At the WC level, Au substituting for Pt in LiLaPtSn (F-43m) (1 in 8) (remark: doubtful: it includes the strain energy of another functional's geometry) shows a substitution energy of 1.00 eV.

At the SevenNet-l3i5+D3(BJ) (machine-learned potential) level, a Zn dopant on a Bi site in monoclinic Bi₂S₃O₁₂ (C2/c, No. 15) (1 in every 4 substituted) shows a substitution energy of 1.71 eV.

At the PBEsol+U level, a neutral missing O atom (site 2 of 4) in monoclinic CaMnGe₂O₇ (C2, No. 5) (33-atom supercell) shows a net magnetic moment of the simulation cell (spin only) of 11 μB and a highest spin magnetic moment among all atomic sites of 3.822 μB.

According to HSE06, a neutral missing O atom (2-fold site) in rhombohedral SrBi₂Al₂O₇ (R32, No. 155) (supercell size: 48 atoms, reference: pure elements) has a ΔE_f of 5.87 eV.